crystal, case, functional, remark, surface energy per unit area (mean of both faces) [J m⁻²], E_rel (reference: bulk monoclinic P21/c) [meV per cation], abs. face-to-face vacuum-level offset [eV]
"c-HfO2 (100) slab in vacuum (Fm-3m, 6 cation layers)", "adsorbates: none, symmetry: constrained", r²SCAN on r²SCAN+rVV10 geometries, not checked against measurements; keeps its phase only while its symmetry is held, 2.68, 941.4, 0.00